Simulation summary

r2SCAN with HSE06 band edges gives a substitutional Li impurity at the Mg site (Li_Mg) in cubic Bi1 Mg3 N1 in Pm-3m (growth conditions most conducive to defect formation) a charge-state 0 formation energy (EF at the VB maximum) of 1.17 eV and a charge-state -1 formation energy (EF at the VB maximum) of 1.18 eV.
r2SCAN with HSE06 band edges predicts that the S self-interstitial (S_i) in tetragonal Ag1 Al2 Cu1 S4 in I-42m (growth conditions most conducive to defect formation) has a charge-state +1 formation energy (EF at the VB maximum) of 1.25 eV, a charge-state 0 formation energy (EF at the VB maximum) of 1.82 eV, a charge-state -1 formation energy (EF at the VB maximum) of 3.71 eV and a charge-state -2 formation energy (EF at the VB maximum) of 5.74 eV.